Computed values

We ran r2SCAN on IrPTe [P2_13, #198] and found that its Ir-projected ⟨ωph⟩ is 151 cm^-1, its P-projected ⟨ωph⟩ is 348 cm^-1 and its Te-projected ⟨ωph⟩ is 173 cm^-1.

When ZrS2 [P21/m] is calculated with r2SCAN, the Zr-projected ⟨ωph⟩ is 166 cm^-1 and the S-projected ⟨ωph⟩ is 256 cm^-1.

When LaBO3 [Pnma] is calculated with r2SCAN, the La-projected ⟨ωph⟩ is 133 cm^-1, the B-projected ⟨ωph⟩ is 908 cm^-1 and the O-projected ⟨ωph⟩ is 461 cm^-1.

When LaMgPd [P-62m, #189] is calculated with r2SCAN, the La-projected ⟨ωph⟩ is 85 cm^-1, the Mg-projected ⟨ωph⟩ is 205 cm^-1 and the Pd-projected ⟨ωph⟩ is 80 cm^-1.

When AgCoF5 [C2/c] is calculated with r2SCAN+U, the Ag-projected ⟨ωph⟩ is 148 cm^-1, the Co-projected ⟨ωph⟩ is 282 cm^-1 and the F-projected ⟨ωph⟩ is 279 cm^-1.

When Na2BaCuV2O8 [C2/c, #15] is calculated with r2SCAN, the Na-projected ⟨ωph⟩ is 180 cm^-1, the Ba-projected ⟨ωph⟩ is 99 cm^-1, the Cu-projected ⟨ωph⟩ is 197 cm^-1, the V-projected ⟨ωph⟩ is 422 cm^-1 and the O-projected ⟨ωph⟩ is 417 cm^-1.

We ran r2SCAN on Na2WO4 [Fd-3m] and found that its Na-projected ⟨ωph⟩ is 200 cm^-1, its W-projected ⟨ωph⟩ is 193 cm^-1 and its O-projected ⟨ωph⟩ is 455 cm^-1.

When Cu2SiSeS2 [Imm2, #44] is calculated with r2SCAN, the Cu-projected ⟨ωph⟩ is 117 cm^-1, the Si-projected ⟨ωph⟩ is 351 cm^-1, the Se-projected ⟨ωph⟩ is 159 cm^-1 and the S-projected ⟨ωph⟩ is 289 cm^-1.